Calculations on the gas-phase reaction InCl2(OMe) → InCl2 + OMe with a collision-limit estimate on CCSD(T)//PBE0-D3(BJ) (remark: not checked against measurements) yield a log10 of an upper bound on the high-pressure rate constant in s⁻¹ at 200 °C of -13.5, a log10 of an upper bound on the high-pressure rate constant in s⁻¹ at 300 °C of -7.9 and a log10 of an upper bound on the high-pressure rate constant in s⁻¹ at 400 °C of -4.0. Calculations on the gas-phase reaction WOBr4 → WOBr3 + Br with a collision-limit estimate on ωB97M(2)//PBE0-D3(BJ) (remark: not checked against measurements) yield a log10 of an upper bound on the high-pressure rate constant in s⁻¹ at 200 °C of -5.2, a log10 of an upper bound on the high-pressure rate constant in s⁻¹ at 300 °C of -1.2 and a log10 of an upper bound on the high-pressure rate constant in s⁻¹ at 400 °C of 1.6. With a collision-limit estimate on PBE0-D3(BJ), we obtain for the gas-phase reaction BMe3(NH2Me) → BMe3 + MeNH2 (remark: not checked against measurements) a log10 of an upper bound on the high-pressure rate constant in s⁻¹ at 200 °C of 11.0 and a log10 of an upper bound on the high-pressure rate constant in s⁻¹ at 300 °C of 12.3. With a collision-limit estimate on PBE0-D3(BJ), we obtain for the gas-phase reaction CoCl2(OH2) → CoCl2 + H2O (remark: not checked against measurements) a log10 of an upper bound on the high-pressure rate constant in s⁻¹ at 200 °C of 8.5, a log10 of an upper bound on the high-pressure rate constant in s⁻¹ at 300 °C of 9.7 and a log10 of an upper bound on the high-pressure rate constant in s⁻¹ at 400 °C of 10.6. Calculations on the gas-phase reaction Co(CF3)(CO)4 → Co(CO)4 + CF3 with a collision-limit estimate on ωB97M(2)//PBE0-D3(BJ) (remark: not checked against measurements; far from the other functionals) yield a log10 of an upper bound on the high-pressure rate constant in s⁻¹ at 200 °C of -7.9, a log10 of an upper bound on the high-pressure rate constant in s⁻¹ at 300 °C of -3.0 and a log10 of an upper bound on the high-pressure rate constant in s⁻¹ at 400 °C of 0.4. With a collision-limit estimate on r²SCAN-D4//PBE0-D3(BJ), we obtain for the gas-phase reaction TeMe(NEtMe) → TeMe + NEtMe (remark: not checked against measurements; spin-orbit coupling is treated only roughly) a log10 of an upper bound on the high-pressure rate constant in s⁻¹ at 200 °C of 2.8, a log10 of an upper bound on the high-pressure rate constant in s⁻¹ at 300 °C of 5.6 and a log10 of an upper bound on the high-pressure rate constant in s⁻¹ at 400 °C of 7.5. With a collision-limit estimate on ωB97M-V//PBE0-D3(BJ), we obtain for the gas-phase reaction Pd(Me-amd)2 → Pd(Me-amd) + Me-amd (Me-amd: N,N'-dimethylacetamidinato) (remark: not checked against measurements; unsure, as CCSD(T) disagrees) a log10 of an upper bound on the high-pressure rate constant in s⁻¹ at 200 °C of -13.5, a log10 of an upper bound on the high-pressure rate constant in s⁻¹ at 300 °C of -7.3 and a log10 of an upper bound on the high-pressure rate constant in s⁻¹ at 400 °C of -3.0. With a collision-limit estimate on r²SCAN-D4//PBE0-D3(BJ), we obtain for the gas-phase reaction MoCl5(NMe3) → MoCl5 + NMe3 (remark: not checked against measurements) a log10 of an upper bound on the high-pressure rate constant in s⁻¹ at 200 °C of 9.6, a log10 of an upper bound on the high-pressure rate constant in s⁻¹ at 300 °C of 11.2 and a log10 of an upper bound on the high-pressure rate constant in s⁻¹ at 400 °C of 12.2. Calculations on the gas-phase reaction Ru(C4H6)(CO)3 → Ru(CO)3 + butadiene (C4H6: butadiene) with a collision-limit estimate on PBE0-D3(BJ) (remark: not checked against measurements) yield a log10 of an upper bound on the high-pressure rate constant in s⁻¹ at 200 °C of -9.5, a log10 of an upper bound on the high-pressure rate constant in s⁻¹ at 300 °C of -4.2 and a log10 of an upper bound on the high-pressure rate constant in s⁻¹ at 400 °C of -0.6. With a collision-limit estimate on ωB97M-V//PBE0-D3(BJ), we obtain for the gas-phase reaction Ga(NMe2)(OH)2 → Ga(NMe2)(OH) + OH (remark: not checked against measurements) a log10 of an upper bound on the high-pressure rate constant in s⁻¹ at 200 °C of -28.9, a log10 of an upper bound on the high-pressure rate constant in s⁻¹ at 300 °C of -20.7 and a log10 of an upper bound on the high-pressure rate constant in s⁻¹ at 400 °C of -15.0. Calculations on the gas-phase reaction [Sc(NHMe)3]2 → 2 Sc(NHMe)3 with a collision-limit estimate on CCSD(T)//PBE0-D3(BJ) (remark: not checked against measurements) yield a log10 of an upper bound on the high-pressure rate constant in s⁻¹ at 200 °C of -10.4, a log10 of an upper bound on the high-pressure rate constant in s⁻¹ at 300 °C of -5.1 and a log10 of an upper bound on the high-pressure rate constant in s⁻¹ at 400 °C of -1.3. Calculations on the gas-phase reaction In(MeCp) → In + MeCp with a collision-limit estimate on PBE0-D3(BJ) (remark: not checked against measurements; spin-orbit coupling is treated only roughly) yield a log10 of an upper bound on the high-pressure rate constant in s⁻¹ at 200 °C of -15.2, a log10 of an upper bound on the high-pressure rate constant in s⁻¹ at 300 °C of -9.6 and a log10 of an upper bound on the high-pressure rate constant in s⁻¹ at 400 °C of -5.7.